formula	system	functional	remark	result
dehydrated a-SiO2 surface carrying free OH groups (1.4 per nm²) alongside strained, exposed Si atoms	C atom (bonded to 3 H and Si; one of 3 alike) of intact adsorbed trimethyl(pyrrolidino)silane, surface concentration Γ = 0.69 nm⁻²	PBEsol ΔSCF on r2SCAN+rVV10 geometries	its lab check passed, but had no case like this; one small patch, and a learned potential made the glass; the surface is metastable, as it has a lower form	BE(C 1s) relative to E_vac of the surface prior to adsorption (single-line experimental calibration) 290.40 eV
bare, unpassivated (0001) surface of the α polymorph of Al2O3	C atom (in C3H9Si; bonded to 3 H and Si; C-Si 1.90 Å) of the adsorbed product of the step SiMe3Cl → SiMe3* + Cl*, surface concentration Γ = 0.73 nm⁻²	r2SCAN ΔSCF on r2SCAN+rVV10 geometries	its lab check passed, but had no case like this; the product may have lower forms	BE(C 1s) relative to E_vac of the surface prior to adsorption (single-line experimental calibration) 289.51 eV
Ru(0001), with a quarter layer of O in hcp hollows (2×2)	C atom (bonded to 3 C, and to 2 Ru of the surface) of intact adsorbed benzaldehyde, coverage 0.99 per nm²	r2SCAN ΔSCF on r2SCAN+rVV10 geometries	its lab check passed, but had no case like this; a bond of the surface opens	carbon 1s electron binding energy below the Fermi level after calibration against a single experimental peak 284.35 eV
bare Mo(110)	C atom (in C2H6N; bonded to 3 H and N; one of 2 alike) of the adsorbed product of the step SiMe3(NMe2) → SiMe3* + NMe2*, coverage 0.89 per nm²	RPBE ΔSCF on r2SCAN+rVV10 geometries	its lab check passed, but had no case like this; the product may have lower forms	carbon 1s electron binding energy below the Fermi level after calibration against a single experimental peak 285.35 eV
clean monoclinic HfO2(-111) surface	C atom (bonded to 3 H and C; 2.2 Å above the adsorbate-free surface's top heavy atom; one of 2 alike) of intact adsorbed GaEt3, surface concentration Γ = 0.76 nm⁻²	HSE06 ΔSCF on r2SCAN+rVV10 geometries	its lab check passed, but had no case like this	BE(C 1s) relative to E_vac of the surface prior to adsorption (single-line experimental calibration) 289.27 eV